Simulation summary

[HISS] interstitial H atom near the interface of a SiO2 layer on Si(001), depth 1.2 Å in Si (interface 1), bonded to 2 Si in charge state +1 and to 1 Si in charge state -1 (remark: one site in one model; shallow levels aren't counted): stable charge with the Fermi level at the VBM of Si = 1 e, stable charge with the Fermi level at the CBM of Si = -1 e